DFT results

Q: What does PBE+D3(BJ) give for a sheet of HgSnSe3 (space group P3m1) (1 layer)?
A: The formation energy per atom is -0.1 eV per atom.